Simulation summary

According to r2SCAN, VBO4 in P21/c has a theoretical density of 2.40 g/cm^3, a decomposition energy (negative if stable) of 22 meV atom⁻¹ and a cohesive energy of the solid of 6.19 eV atom⁻¹. At the r2SCAN level, V3WRe5Al in #139 shows a theoretical density of 15.18 g/cm^3, a decomposition energy (negative if stable) of 8 meV atom⁻¹ and a total DOS at the Fermi energy of 0.49 per eV per atom. According to r2SCAN, Ni7Pt2 in #12 has a theoretical density of 12.52 g/cm^3, a decomposition energy (negative if stable) of 13 meV atom⁻¹, a cohesive energy of the solid of 4.95 eV atom⁻¹ and a total DOS at the Fermi energy of 0.84 per eV per atom. At the r2SCAN level, ordered Ba0.5Sr0.25Ca0.25UPt2 in #35 shows a theoretical density of 11.97 g/cm^3, a decomposition energy (negative if stable) of 26 meV atom⁻¹, a cohesive energy of the solid of 5.56 eV atom⁻¹ and a total DOS at the Fermi energy of 0.88 per eV per atom. At the r2SCAN level, CrMnPt2 in P4/mmm shows a theoretical density of 14.25 g/cm^3, a decomposition energy (negative if stable) of -23 meV atom⁻¹, a cohesive energy of the solid of 5.16 eV atom⁻¹ and a total DOS at the Fermi energy of 0.33 per eV per atom. Measurements on YScO3 (Pnma) find a density of 4.931 g/cm³ (perovskite, from unit-cell volume). According to r2SCAN, perovskite yttrium orthoscandate has a theoretical density of 4.93 g/cm^3, a decomposition energy (negative if stable) of 15 meV atom⁻¹ and a cohesive energy of the solid of 7.19 eV atom⁻¹. At the r2SCAN+rVV10 level, Na2ZnH2Te in #62 shows a theoretical density of 3.48 g/cm^3, a decomposition energy (negative if stable) of 34 meV atom⁻¹ and a cohesive energy of the solid of 2.37 eV atom⁻¹. Measurements on BaF2 (Fm-3m) find a density of 4.89 g/cm³ (fluorite, single crystal) and a cohesive energy of 5.31 eV per atom (heats of formation). According to r2SCAN+rVV10, cubic barium difluoride in #225 has a theoretical density of 4.97 g/cm^3, a decomposition energy (negative if stable) of -836 meV atom⁻¹ and a cohesive energy of the solid of 5.56 eV atom⁻¹. At the r2SCAN level, Ca3La2Sb3O14 in #12 shows a theoretical density of 5.44 g/cm^3, a decomposition energy (negative if stable) of 47 meV atom⁻¹, a cohesive energy of the solid of 5.39 eV atom⁻¹ and a total DOS at the Fermi energy of 0.29 per eV per atom. According to r2SCAN, ScNi3Cu2 in #198 has a theoretical density of 7.73 g/cm^3, a decomposition energy (negative if stable) of 7 meV atom⁻¹, a cohesive energy of the solid of 4.56 eV atom⁻¹ and a total DOS at the Fermi energy of 0.49 per eV per atom. At the r2SCAN level, Mg3BiN in P63/mmc shows a theoretical density of 5.66 g/cm^3, a decomposition energy (negative if stable) of -16 meV atom⁻¹ and a cohesive energy of the solid of 3.08 eV atom⁻¹. At the r2SCAN+rVV10 level, Y5GaTe5 in #12 shows a theoretical density of 5.62 g/cm^3, a decomposition energy (negative if stable) of 36 meV atom⁻¹, a cohesive energy of the solid of 4.89 eV atom⁻¹ and a total DOS at the Fermi energy of 0.11 per eV per atom. When Hf (P63/mmc) is measured, the density is 13.28 g/cm³ (298 K, from structural data) and the cohesive energy is 148.5 kcal/mol (298 K). According to r2SCAN, hafnium metal in #213 has a theoretical density of 13.17 g/cm^3, a decomposition energy (negative if stable) of 146 meV atom⁻¹, a cohesive energy of the solid of 6.22 eV atom⁻¹ and a total DOS at the Fermi energy of 0.88 per eV per atom. At the HSEsol level, Sr5SnSb2 in #63 shows a theoretical density of 4.55 g/cm^3 and a decomposition energy (negative if stable) of -1 meV atom⁻¹. At the rev-vdW-DF2 level, Ga6SnO10F2 in #8 shows a theoretical density of 5.62 g/cm^3 and a decomposition energy (negative if stable) of 19 meV atom⁻¹. At the r2SCAN+rVV10 level, Cd3Te2Cl2 in #137 shows a theoretical density of 5.22 g/cm^3, a decomposition energy (negative if stable) of 35 meV atom⁻¹ and a cohesive energy of the solid of 2.51 eV atom⁻¹. According to r2SCAN, V3Re3OsGe in R-3m has a theoretical density of 14.68 g/cm^3, a cohesive energy of the solid of 6.33 eV atom⁻¹ and a total DOS at the Fermi energy of 0.387 per eV per atom. According to vdW-DF-cx, orthorhombic BiSbSe3 in #62 has a theoretical density of 6.97 g/cm^3 and a decomposition energy (negative if stable) of 4 meV atom⁻¹. At the r2SCAN+rVV10 level, PtW7F48 in #6 shows a theoretical density of 5.26 g/cm^3, a decomposition energy (negative if stable) of 1 meV atom⁻¹ and a cohesive energy of the solid of 4.59 eV atom⁻¹. According to r2SCAN, Ni5AlP in #123 has a theoretical density of 7.45 g/cm^3, a decomposition energy (negative if stable) of -41 meV atom⁻¹, a cohesive energy of the solid of 4.86 eV atom⁻¹ and a total DOS at the Fermi energy of 0.15 per eV per atom. At the r2SCAN level, Cu2MgO4 in #88 shows a theoretical density of 5.33 g/cm^3, a decomposition energy (negative if stable) of 12 meV atom⁻¹ and a cohesive energy of the solid of 4.27 eV atom⁻¹. According to r2SCAN, SrCaBN2F in #160 has a theoretical density of 3.15 g/cm^3, a decomposition energy (negative if stable) of 116 meV atom⁻¹ and a cohesive energy of the solid of 5.38 eV atom⁻¹. According to r2SCAN, Zr2Ti19Al39 in #47 has a theoretical density of 3.71 g/cm^3, a decomposition energy (negative if stable) of 23 meV atom⁻¹, a cohesive energy of the solid of 4.47 eV atom⁻¹ and a total DOS at the Fermi energy of 0.37 per eV per atom. At the r2SCAN level, Sc3ZrN in #221 shows a theoretical density of 4.17 g/cm^3, a decomposition energy (negative if stable) of 202 meV atom⁻¹, a cohesive energy of the solid of 5.20 eV atom⁻¹ and a total DOS at the Fermi energy of 0.42 per eV per atom. According to r2SCAN+rVV10, Al3SbI6 in #8 has a theoretical density of 4.21 g/cm^3, a decomposition energy (negative if stable) of 38 meV atom⁻¹ and a cohesive energy of the solid of 2.87 eV atom⁻¹. At the r2SCAN level, Pt8Pb in R-3m shows a theoretical density of 20.23 g/cm^3, a decomposition energy (negative if stable) of 58 meV atom⁻¹, a cohesive energy of the solid of 5.37 eV atom⁻¹ and a total DOS at the Fermi energy of 1.33 per eV per atom. According to r2SCAN+rVV10, AgHgCdInSe4 in #82 has a theoretical density of 6.28 g/cm^3, a decomposition energy (negative if stable) of 8 meV atom⁻¹ and a cohesive energy of the solid of 2.82 eV atom⁻¹. According to r2SCAN, RbAgZrSeS2 in #63 has a theoretical density of 4.65 g/cm^3, a decomposition energy (negative if stable) of 67 meV atom⁻¹ and a cohesive energy of the solid of 4.26 eV atom⁻¹. According to r2SCAN+rVV10, CaAl4SnSi4O16 in #147 has a theoretical density of 3.10 g/cm^3, a decomposition energy (negative if stable) of 56 meV atom⁻¹ and a cohesive energy of the solid of 6.35 eV atom⁻¹. According to r2SCAN, HfW8Al in #83 has a theoretical density of 17.15 g/cm^3, a decomposition energy (negative if stable) of 122 meV atom⁻¹, a cohesive energy of the solid of 7.35 eV atom⁻¹ and a total DOS at the Fermi energy of 0.49 per eV per atom. According to r2SCAN, Pd2AgH in #63 has a theoretical density of 10.76 g/cm^3, a decomposition energy (negative if stable) of 83 meV atom⁻¹, a cohesive energy of the solid of 3.37 eV atom⁻¹ and a total DOS at the Fermi energy of 0.26 per eV per atom. According to r2SCAN+U, NiGe(OH)6 in R-3 has a theoretical density of 3.76 g/cm^3 and a decomposition energy (negative if stable) of -13 meV atom⁻¹.